LAK on r2SCAN geometries run on amorphous 3:1:1 indium-gallium-zinc oxide, Ga atom (bonded to 4 O; 3.30 Å from the defect) at an O vacancy (charge +2; the missing O was bonded to 1 In, 1 Ga and 1 Zn; nearest metals In at 2.1 Å, Ga at 2.1 Å, Zn at 2.4 Å, In at 3.2 Å and Ga at 3.3 Å) (remark: such values missed their lab check; a learned potential made the glass) finished: ⁷¹Ga quadrupolar coupling constant C_Q = 14.7 MHz
r2SCAN ΔSCF run on bixbyite indium oxide in No. 206, W_In–Al_In center, charge +3, on the In site with 6 O at 2.13 to 2.23 Å, atom: O with 1 Al at 2.00 Å, 1 W at 2.09 Å, 2 In at 2.33 to 2.40 Å and 1 O at 2.55 Å, 2.0 Å from the defect (remark: such values missed their lab check) finished: O 1s BE shift vs. pristine crystal = 1.36 eV, initial-state O 1s binding-energy shift with respect to the pristine crystal = 1.33 eV, final-state contribution to the O 1s core-level shift relative to the perfect crystal = 0.03 eV
HSE06 on r2SCAN geometries run on Si (silicon) in No. 227, Ta_Si at a Lomer edge dislocation, Burgers vector 1/2⟨110⟩, line along ⟨110⟩, glide plane (001), core structure: 5/7 ring, one defect per 15.4 Å of line (remark: not checked against measurements; the crystal between the cell's cores is strongly sheared) finished: stable q (core site, EF − EV = Eg/2) = 0.00 e, most stable charge state in the bulk with the Fermi level at mid-gap = 0.00 e, charge transition level ε(+1/0) at the dislocation core, relative to the bulk VBM = 0.45 eV, charge transition level ε(+1/0) in the bulk, relative to the VBM = 0.36 eV, charge transition level ε(0/-1) in the bulk, relative to the VBM = 0.81 eV
rev-vdW-DF2//r2SCAN+rVV10 run on ZrO2(s) in P21/c, etch reaction ZrO2(s) + 4 CH3SH(g) → Zr(SCH3)4(g) + 2 H2O(g) (remark: only r2SCAN+rVV10 has a lab check's verdict) finished: overall reaction energy per atom removed = 3.18 eV